Computed values

ordered Cs0.5Rb0.5SeH (I4/m) by r2SCAN+rVV10 shifted to the HSE06 gap => RI (long-wavelength limit) 1.93, electronic dielectric constant 3.71, refractive index at a wavelength of 589 nm 2.00, long-wavelength Δn 0.106, Δn at 589 nm 0.126, reciprocal dispersive power 19
Li4O7P2 (P21/c) by r2SCAN meta-GGA => bulk modulus B0 60 GPa
C9H11N3S2 (P-1) by r2SCAN+rVV10 shifted to the HSE06 gap => RI (long-wavelength limit) 1.94, electronic dielectric constant 3.76, refractive index at a wavelength of 589 nm 2.06, long-wavelength Δn 0.667, Δn at 589 nm 0.868, direct absorption edge (α = 1 μm⁻¹) 3.25 eV
cesium barium nickel fluoride (Cs3BaNi2F9) (P-3m1) by HSE06 hybrid DFT => calculated direct band gap 6.44 eV